DFT results

Within r2SCAN+rVV10, a-Ta0.8Al0.12Nb0.08Ox (remark: a learned potential made the glass) is found to have a mean Born effective charge (BEC) on aluminum atoms of 3.43 e, a mean Born effective charge (BEC) on niobium atoms of 5.53 e, a mean Born effective charge (BEC) on oxygen atoms of -2.42 e and a mean Born effective charge (BEC) on tantalum atoms of 6.07 e.
amorphous Nb67Ti20Pb13 oxide was studied in r2SCAN+rVV10 (remark: a learned potential made the glass), where its mean Born effective charge (BEC) on niobium atoms equals 6.22 e, its mean Born effective charge (BEC) on oxygen atoms equals -2.56 e, its mean Born effective charge (BEC) on lead atoms equals 3.40 e and its mean Born effective charge (BEC) on titanium atoms equals 5.14 e.
Within r2SCAN+rVV10, a-Sn0.6Ga0.21Al0.19Ox (remark: a learned potential made the glass) is found to have a mean Born effective charge (BEC) on aluminum atoms of 2.95 e, a mean Born effective charge (BEC) on gallium atoms of 3.06 e, a mean Born effective charge (BEC) on oxygen atoms of -2.03 e and a mean Born effective charge (BEC) on tin atoms of 4.08 e.
a-Hf0.6Y0.4Ox was studied in r2SCAN+rVV10 (remark: a learned potential made the glass), where its mean Born effective charge (BEC) on hafnium atoms equals 4.82 e, its mean Born effective charge (BEC) on oxygen atoms equals -2.47 e and its mean Born effective charge (BEC) on yttrium atoms equals 3.87 e.
amorphous silicon boron magnesium oxynitride (Si0.63B0.21Mg0.16O1.219N0.344) was studied in r2SCAN+rVV10 (remark: a learned potential made the glass), where its mean Born effective charge (BEC) on boron atoms equals 2.02 e, its mean Born effective charge (BEC) on magnesium atoms equals 2.07 e, its mean Born effective charge (BEC) on nitrogen atoms equals -1.97 e, its mean Born effective charge (BEC) on oxygen atoms equals -1.72 e and its mean Born effective charge (BEC) on silicon atoms equals 3.21 e.
a-Zr0.52Hf0.25La0.23Ox was studied in r2SCAN+rVV10 (remark: a learned potential made the glass), where its mean Born effective charge (BEC) on hafnium atoms equals 4.89 e, its mean Born effective charge (BEC) on lanthanum atoms equals 4.28 e, its mean Born effective charge (BEC) on oxygen atoms equals -2.57 e and its mean Born effective charge (BEC) on zirconium atoms equals 5.07 e.
amorphous Si49Te51 was studied in r2SCAN+rVV10 (remark: a learned potential made the glass), where its mean Born effective charge (BEC) on silicon atoms equals 1.02 e and its mean Born effective charge (BEC) on tellurium atoms equals -0.98 e.
Within r2SCAN+rVV10, a-Se0.46Te0.26As0.2In0.08 (remark: a learned potential made the glass) is found to have a mean Born effective charge (BEC) on arsenic atoms of 1.88 e, a mean Born effective charge (BEC) on indium atoms of 3.21 e, a mean Born effective charge (BEC) on selenium atoms of -1.63 e and a mean Born effective charge (BEC) on tellurium atoms of 0.44 e.
Within r2SCAN+rVV10, amorphous As30Te26S24Se20 (remark: a learned potential made the glass) is found to have a mean Born effective charge (BEC) on arsenic atoms of 1.92 e, a mean Born effective charge (BEC) on sulfur atoms of -1.53 e, a mean Born effective charge (BEC) on selenium atoms of -1.17 e and a mean Born effective charge (BEC) on tellurium atoms of 0.15 e.
a-Al0.43Y0.38Hf0.19Ox was studied in r2SCAN+rVV10 (remark: a learned potential made the glass), where its mean Born effective charge (BEC) on aluminum atoms equals 2.81 e, its mean Born effective charge (BEC) on hafnium atoms equals 4.58 e, its mean Born effective charge (BEC) on oxygen atoms equals -2.18 e and its mean Born effective charge (BEC) on yttrium atoms equals 3.70 e.
a-Ta0.79La0.14Al0.07Ox was studied in r2SCAN+rVV10 (remark: a learned potential made the glass), where its mean Born effective charge (BEC) on aluminum atoms equals 3.26 e, its mean Born effective charge (BEC) on lanthanum atoms equals 4.46 e, its mean Born effective charge (BEC) on oxygen atoms equals -2.37 e and its mean Born effective charge (BEC) on tantalum atoms equals 5.77 e.
Within r2SCAN+rVV10, amorphous Ta58Bi25Zn9Al8 oxide (remark: a learned potential made the glass) is found to have a mean Born effective charge (BEC) on aluminum atoms of 3.29 e, a mean Born effective charge (BEC) on bismuth atoms of 4.44 e, a mean Born effective charge (BEC) on oxygen atoms of -2.47 e, a mean Born effective charge (BEC) on tantalum atoms of 6.01 e and a mean Born effective charge (BEC) on zinc atoms of 2.39 e.